Simulation summary

rSCAN predicts that Rb₃TlGa₄Se₄Te₄ (space group C222, No. 21) (remark: doubtful: it includes the strain energy of another functional's geometry) has an energy relative to the composition-weighted average of TlGaSeTe and RbGaSeTe in their Fmmm forms of 1.804 meV/atom.